| Compound | Space group | System | Method | Magnetization M [μ_B/atom] |
|---|---|---|---|---|
| magnesium cadmium copper oxide (MgCdCu₂O₄) | Pm | +1.2% shear strain between [010] and [100] | r2SCAN meta-GGA | 0.25 |
| intermetallic Fe₂PdNi | P3m1 | - | DFT-LDA | 1.54 |
| PbVOF₄ | Fdd2 | - | r2SCAN meta-GGA | 0.14 |
| FeAl (iron monoaluminide) | Pm3̄m | -0.8% biaxial strain in the (001) plane | DFT-LDA | 0.35 |
| BaCrSb2 | I4/mmm | - | DFT-LDA | 0.00 |
| intermetallic Mn₂Fe₃Ni₇ | Fmmm | +1% biaxial strain in the (001) plane, other dimensions held | DFT (PBEsol) | 1.49 |
| MnZrO3 | R3c | -3% biaxial strain in the (0001) plane, other dimensions held | r2SCAN meta-GGA | 0.00 |
| W2Mn3Si | P63/mmc | spins alternating (0001) planes | AM05 | 0.00 |
| intermetallic TiCoNiAl | P4mm | - | BLYP | 0.17 |
| K₃Re₂OBr₁₀ | I4/mmm | - | DFT (PBE) | 0.19 |
| potassium ruthenium hafnium oxide (KRuHf₂O₆) | C2/m | - | DFT (PBE) | 0.10 |
| manganese iron arsenide (MnFeAs) | P6̄2m | - | r2SCAN meta-GGA | 1.60 |
| Mn2SbPO6 | Cmcm | - | PBE+U | 0.00 |
| intermetallic CoAgAl₂ | P4/mmm | on the lattice of CoCuAl2 | DFT (PBEsol) | 0.10 |
| PbCrSn | C222 | - | DFT (PBE) | 0.01 |
| double perovskite Ba₂CoReO₆ | - | - | DFT (PBE) | 0.20 |